Computed values

When the reaction Hf(OtBu)4 → C16H35HfO4* + H* (by C-H scission; Hf(OtBu)4 = tetrakis(tert-butoxo)hafnium) at a full inhibitor layer of butanethiol (bound by BuSH → C4H9S* + ½ H2; 6.1 per nm²), less one molecule per cell, on Cu (111), bare (supercell area of 1.48 nm²) is calculated with rev-vdW-DF2//r²SCAN+rVV10 (remark: not checked against measurements; a surface atom is drawn up, over an unknown barrier; an unconfirmed saddle), the transition-state energy (relative to the separated reactants) is 1.97 eV, the activation barrier (from the adsorbed state) is 2.71 eV and the shift of the transition-state energy by the inhibitor (inhibited less uninhibited surface, each at its best site) is 1.50 eV.